r²SCAN gives MnRuSn (211) (F-43m, No. 216) (remark: perhaps lowered by a distortion) a surface energy per unit area of 1.42 J m-2. GGA-PBEsol gives NiBeSi (010) (Pnma, No. 62) (spin-paired calculation) a surface energy per unit area of 1.47 J m-2.